Simulation summary

Formula & Space group & System & Functional & Remark & ²⁹Si Fermi contact term [MHz] & Axial spin-dipolar term b of the ²⁹Si A-tensor (A∥ = a_iso + 2b) [MHz] \\
\hline
diamond cubic Si & Fd-3m & interstitial Ir, charge 0, spin 1/2, about Cs symmetry, nucleus: Si with 4 Si at 2.36 to 2.37 Å, 5.95 Å from the atom with the most spin, mean of 2 alike & DD-PBE0 on HSE06 geometries & the isotropic part lacks core polarization & -9.83 & -2.06 \\